DFT results

Compound & Space group & Case & Method & DOS at EF [states/(eV atom)] \\
\hline
cubic Au & Fm-3m & freestanding nanowire (growth direction [111], diameter 1.31 nm), periodic cell containing 55 atoms & DFT-r2SCAN & 0.489 \\